Simulation summary

## monoclinic (P21/c) ZrO2 with Ce on 12.5% of the cation sites, with the dopants filling adjacent cation planes in turn, normal to the polar phase's a axis, stress-free, Zr28Ce4O64 cell
r2SCAN+rVV10 results
mean Bader charge of Ce: 2.41 e